A Zn atom (bonded to 5 O; 2.89 Å from the defect) at interstitial H (charge -1; as H on metal; nearest metals Zn at 1.6 Å, In at 1.9 Å, Zn at 2.9 Å, In at 3.1 Å and Ga at 3.2 Å) in a-InGaZnO<sub>4</sub> cooled at a rate of 270 × 10¹² K/s was studied in r2SCAN (remark: not checked against measurements; a learned potential made the glass; usually not the lowest form at this charge; without the cell's charged background, about 0.2 eV higher per unit of positive charge; with the core hole its sign may differ), where its initial-state Zn 1s core-level binding energy shift relative to the Zn average in the defect-free film equals -0.11 eV and its initial-state ΔBE(Zn 1s) vs. the same atom without the defect equals -0.05 eV.